DFT results

Task: estimate the HSE06 hybrid DFT result for chlorine substituting for oxygen (ClO) in LiBi3O4At2 [C2] (on 1 of 12 sublattice sites).
Answer: calculated largest spacing between adjacent energy levels near the Fermi level 1.274 eV and calculated E_LUMO − E_HOMO 0.000 eV